At the rev-vdW-DF2 level, the Al(C2H5)Cl2 adsorbate on the Al/Ru-terminated RuAl(110) facet shows a smallest bond length between Al of the adsorbate and Ru of the surface of 2.66 Å, a minimum Al-Al bond length between adsorbate and surface of 2.71 Å, a smallest bond length between Cl of the adsorbate and Ru of the surface of 2.57 Å, a r(Al–C) within the adsorbate of 1.99 Å, a length of the C–C bond in the adsorbed state of 1.52 Å and a length of the longest Al-Cl bond within the adsorbed species of 2.24 Å.
According to r²SCAN, Co on the Al site (Co_Al) in rhombohedral LaAlO3 [R-3c, No. 167] (net spin 1 μB at charge +1 and 0 μB at charge 0) (remark: such values missed their lab check) has a reorganisation energy λ for q = +1, starting at the q = 0 equilibrium geometry of 0.69 eV, a HR factor, q = +1, starting at the q = 0 geometry of 13, an effective phonon energy ħΩ in charge state +1, along the +1/0 configuration coordinate of 40 meV, a reorganisation energy λ for q = 0, starting at the q = +1 equilibrium geometry of 0.72 eV, a HR factor, q = 0, starting at the q = +1 geometry of 14 and an effective phonon energy ħΩ in charge state 0, along the +1/0 configuration coordinate of 41 meV.
According to binary-encounter-Bethe (BEB) theory on G0W0 levels//ωB97X-D3(BJ), gaseous V(OMe)4 (name: tetramethoxovanadium) (remark: not checked against measurements) has a total electron ionization (EI) cross-section maximum of 23.5 Å² and an incident electron energy at maximum ionization cross section of 84 eV.
According to PBEsol ΔSCF on r2SCAN+rVV10 geometries, a Si atom (in ClHSi; bonded to H and Cl, and to 3 Co of the surface) of reacted SiH3Cl (split into ClH2Si (on Co) and H (on Co)) on uncovered (0001) face of cobalt (coverage 1.19 per nm²) (remark: its lab check passed, but had no case like this; other products may be lower) has a binding energy of the Si 2p3/2 photoemission line (zero at the Fermi level, calibrated using one measured line) of 100.35 eV.
At the r²SCAN level, an excess Ti atom in non-crystalline W64B20N16 (relaxed from the largest voids, mean over sites) (remark: not checked against measurements; a learned potential made the glass; the glass settled further at some sites) shows an incorporation energy with respect to bulk Ti of -0.98 eV.
At the PBEsol ΔSCF on r2SCAN+rVV10 geometries level, a Cl atom (in Cl2HSi; bonded to Si; Cl-Si 2.04 Å) of reacted SiHCl3 (split into Cl2HSi (on O) and Cl (on Zn)) on hydroxylated wurtzite ZnO(0001), with 5.6 bridging OH per nm² (coverage 0.92 per nm²) (remark: its lab check passed, but had no case like this; the slab has an unscreened polarization field; the slab's own field lowers the top's lines by roughly 0.2 eV against the substrate's; other products may be lower) shows a Cl 2p3/2 binding energy (referenced to the vacuum level of the adsorbate-free surface, calibrated to one measured line) of 203.39 eV.
At the DD-RSH-CAM level, Pt on Si's site in Si2CN4 [Aea2] (remark: not converged with the cell's size; spin-orbit coupling matters here, and is left out; less sure for a partly filled d or f shell; a charge may not be stable; the carriers may be the host's own) shows a (+2/+1) thermodynamic transition level above the valence band edge of 0.26 eV and a (+2/+1) thermodynamic transition level below the conduction band edge of 7.19 eV.
According to B3LYP-D4/C-PCM, the third transition state in the aqueous cleavage of the Si-As bond of SiF3-AsH2 (a cluster model of arsenic-doped silicon) by HF (3 further explicit waters, etchant at 1 mol/L, associative path; at this point: Si-As breaks and H transfer) has a Si(central)–As(leaving) bond length of 2.488 Å and an absolute value of the imaginary frequency of 757 1/cm.
According to ωB97X-V, the product complex of the gas-phase ligand exchange NiH(tmeda)Cl + SiH4 → NiH2(tmeda) + SiH3Cl (triplet; tmeda: tetramethylethylenediamine) has a d(Ni–Cl) for the bond broken by the reaction of 4.40 Å, a Ni-Cl MBO (bond broken on reaction) of 0.03, a d(Si–H) for the bond broken by the reaction of 1.79 Å, a Si-H MBO (bond broken on reaction) of 0.45, a d(Ni–H) for the bond formed by the reaction of 1.68 Å and a Mayer bond order of the Ni–H bond formed in the reaction of 0.45.
At the r²SCAN level, an O atom (bonded to 2 In, 1 Ga and 1 Zn; 2.98 Å from the defect) at interstitial H (charge -1; as H on metal; nearest metals Ga at 1.7 Å, In at 2.2 Å, Ga at 2.8 Å, Zn at 2.9 Å and In at 3.0 Å) in amorphous indium gallium zinc oxide with an atomic ratio of In:Ga:Zn = 2:3:1 (remark: such values missed their lab check; a learned potential made the glass; usually not the lowest form at this charge; includes a lasting rearrangement of the glass) shows a ¹⁷O quadrupole coupling constant (C_Q) of -1.32 MHz and an electric field gradient asymmetry parameter of 0.74.
At the ωB97M-V/C-PCM//B3LYP-D4 level, the reaction in water in which H2O2, acting with the H3O⁺ cation, oxidizes the Ga–As bond of Ga(OH)2(H2O)-AsH2 (a molecular model of GaAs) (3 further explicit waters, etchant at 1 mol/L, its parts already together, multistep oxidation) (remark: this method missed its lab check; probably too high, as this functional overestimates saddles with a long O-O bond; the metal has fewer neighbors than in many solids, so may react far more easily than its film; the metal may hold too few waters; ωB97M-V's barriers on metals are below measured ones) shows an activation free energy at 25 °C (largest rise from the reactants or any earlier minimum) of 112.7 kJ mol⁻¹ and a per-bond log10 TST rate (rate in s⁻¹) for 1 M preassociated etchant at T = 25 °C of -7.0.
According to r2SCAN on r2SCAN+rVV10 geometries, a C atom (bonded to H and 2 C, and to Ru of the surface; one of 4 alike) of intact adsorbed (benzene)(1,3-cyclohexadiene)ruthenium on uncovered (0001) face of ruthenium (coverage 0.99 per nm²) (remark: partly dissociated, with a bond stretched by over 18%) has a Bader effective charge of carbon in the ground state of -0.10 e, an atoms-in-molecules (AIM) charge on C with the core vacancy present and its charge counted of -1.16 e, a Bader electrons gained by the adsorbate upon core-hole creation (overestimates the charge transfer) of 0.91 and a CLS_max − CLS_min for C 1s over like atoms (initial state) of 0.39 eV.
According to HSE06 on r2SCAN geometries, an O atom (bonded to 3 Ga and 1 Zn; 3.02 Å from the defect) at interstitial H (charge -1; as a hydroxyl; nearest metals Ga at 2.4 Å, Zn at 2.5 Å, Zn at 2.5 Å, Ga at 2.6 Å and Ga at 2.7 Å) in amorphous Ga-Zn oxide (Ga:Zn = 5:1) (remark: such values missed their lab check; a learned potential made the glass; metals trap two of the electrons; includes a lasting rearrangement of the glass) has a ¹⁷O quadrupole coupling constant (C_Q) of -3.22 MHz.
At the LAK with a full core hole on r2SCAN geometries level, the O atom (of those within 4 Å) whose 1s level changes most at an O vacancy (charge +2) in amorphous In2O3 (remark: such values missed their lab check; a learned potential made the glass; some sites aren't minima in HSE06; some sites include a lasting rearrangement of the glass) shows an average defect-induced shift in the oxygen K-edge absorption onset over 29 sites, each referenced to the same atom without the defect of -0.23 eV, a minimum signed shift among 29 sites of the O K-edge NEXAFS onset from that of the same atom in the defect-free cell of -0.85 eV, an O K-edge absorption onset shift relative to the same atom without the defect, maximum over 29 sites of 0.22 eV, a spread (1 s.d.) of the X-ray absorption onset shift at the oxygen K edge among 29 sites of 0.29 eV, a per-atom defect-induced shift of the O K-edge onset, averaged over the 17 O sites coordinated by 3 In of -0.22 eV and a per-atom defect-induced shift of the O K-edge onset, averaged over the 11 O sites coordinated by 4 In of -0.27 eV.
At the RPBE//r2SCAN+rVV10 level, the reaction YH2* + F* + H2(g) → YH3* + HF(g) at a top Y atom (originally bonded to 3 O and 3 F) on surface-fluorinated bixbyite Y2O3(111) (F coverage: 3.1 atoms/nm²) (1.94 nm² cell) (remark: not checked against measurements) shows a reaction energy of ligand uptake of 2.18 eV.
According to HISS, a regular Si–O bond in the interfacial region of SiO2 on 4H-SiC(11-20) (0.2 Å into the 4H-SiC from interface 1, total charge 0, reaction: Si-O + H2O → Si-OH + H-O) (remark: one path at one site in one model; may include a change elsewhere in the stack; the products have a lower arrangement; not checked against measurements) has a final-state energy, E_FS, with the bare neutral site and H2O in the gas phase as the energy zero of 1.92 eV.
At the PBE0-D3(BJ)//ωB97X-D3(BJ) level, the gas-phase dissociative ionization e⁻ + Co(CO)(NO)(thf) → Co(CO)(thf)⁺ + NO + 2 e⁻ (thf: tetrahydrofuran) (remark: not checked against measurements; the double hybrid and the other functionals disagree) shows a thermodynamic threshold (T = 0 K) of 7.47 eV.
At the ωB97X-D3(BJ) level, the reactant complex of the gas-phase abstraction Ta(N(CH3)2)5 + H → Ta(CH3NCH2)(N(CH3)2)4 + H2 (doublet) shows a d(C–H) for the bond broken by the reaction of 1.10 Å, a C-H MBO (bond broken on reaction) of 0.94, an interatomic distance for the H-H bond made in the reaction of 2.17 Å and a H–H Mayer bond order (bond formed in the reaction) of 0.00.
According to DD-r2SCAN, B on Ga's site next to Cd on Ga's site in wurtzite GaN [P63mc] (in its lowest form at each charge) (remark: not checked against measurements) has a ΔV_rel (q = -1, E_F = E_V) of -4.6 Å3, an Ω_rel for q = -1 with E_F at the conduction-band minimum of -10.6 Å3, a dΔE_f/dε for (001) in-plane biaxial strain (positive in tension), q = -1, ε_F = 0 at the VBM of 108 meV/%, a strain sensitivity of the defect formation energy under [100] uniaxial tensile stress, signed minimum over orientations (q = -1, Fermi level at VBM) of 12 meV/% and a maximum strain derivative of the defect formation energy over orientations, uniaxial tension along [100], charge state -1, Fermi level at the VBM of 51 meV/%.
According to PBE0-D3(BJ)//ωB97X-D3(BJ), the gas-phase ligand exchange IrCl3 + SiH2Cl2 → IrHCl2 + SiHCl3 (remark: not checked against measurements; strong spin-orbit coupling is left out) has a ΔH_r(T = 298 K) of -115.8 kJ mol⁻¹.
At the PBE0-D3(BJ)/SMD//B3LYP-D4 level, the attack of OH⁻ on SiF3-OGa(OH)2(H2O) (a cluster representing gallium silicate) that breaks the Si–O bond in water (3 further explicit waters, etchant at 1 mol/L, associative path) (remark: this method missed its lab check; the vibrations don't confirm a saddle; includes the metal's uptake of water; the metal may hold too few waters; forms with a further bridge, which can be much lower, were left out) shows a ΔG‡ of TS4 measured from the separated reactants at 25 °C (Si–O scission and H transfer) of -36.1 kJ mol⁻¹.
At the r²SCAN level, an excess K atom in non-crystalline HfO2 (charge +1, Fermi level at mid-gap, mean over cells' lowest sites) (remark: not checked against measurements; a learned potential made the glass; the glass settled further in some cells) shows an incorporation energy with respect to bulk K of -1.57 eV and a solution energy (atomic K reference) of -2.42 eV.
At the RPBE//r2SCAN+rVV10 level, the ligand transfer Cl* + HCOOH → HCOO* + HCl, which hands HCOO to a top Hf atom (originally bonded to 4 O and 3 Cl) on chlorinated monoclinic HfO2(-111), with 9.2 Cl per nm² (1.31 nm² cell) (remark: not checked against measurements; a far lower form of the product probably exists; includes a rearrangement after desorption; includes the strain of a crowded layer; the product has a lower form) shows a desorption energy (E_des) of the gas-phase product of -0.11 eV.
According to DD-PBE0 on HSE06 geometries, B on the Si site complexed with Sc on the Si site (B_Si–Sc_Si) in 4H-SiC (4H polytype, charge -1, spin 1/2, on the hexagonal site of Si and the quasi-cubic site of Si, about Cs symmetry, nucleus: Si with 4 C at 1.87 to 1.89 Å, 4.53 Å from the atom with the most spin, mean of 2 alike) (remark: the isotropic part lacks core polarization) has an isotropic hyperfine constant a(²⁹Si) of -8.64 MHz and an axial spin-dipolar term b of the ²⁹Si A-tensor (A∥ = a_iso + 2b) of -2.10 MHz.